Experiment gives BeSe (zincblende, F-43m) a smallest direct gap of 5.5 eV (direct gap at zone centre). Within GW (G₀W₀@PBE), wurtzite beryllium selenide (space group P6_3mc, no. 186) is found to have a calculated lowest direct bandgap of 5.250 eV.
Within GW (G₀W₀@LDA), cubic rubidium cadmium trichloride (space group Pm-3m, no. 221) is found to have a calculated lowest direct bandgap of 4.449 eV.